Computed values

## tetragonal MgCa2Si2O7 (space group P-421m, No. 113)
r2SCAN meta-GGA results
mean Bader charge on calcium atoms: 1.66 e
mean Bader charge on magnesium atoms: 1.75 e
mean Bader charge on silicon atoms: 3.30 e
mean Bader charge on oxygen atoms: -1.67 e

## Cu2MgSiTe4 (space group I-42m)
r2SCAN+rVV10 results
average Bader volume of Cu: 16.9 Å^3
average Bader volume of Mg: 7.8 Å^3
average Bader volume of Si: 17.1 Å^3
average Bader volume of Te: 40.1 Å^3